{"formula": "low-density a-InGaZnO4 model with ρ = 5.24 g·cm⁻³", "case": "O atom (bonded to 2 In and 2 Ga at 1.86 to 2.42 Å), quenched structure 2, no defects", "xc": "r2SCAN with semicore states", "remark": "such values missed their lab check; a learned potential made the glass; the sign means little, as η is near 1", "quadrupole coupling C_Q of ¹⁷O [MHz]": -2.66}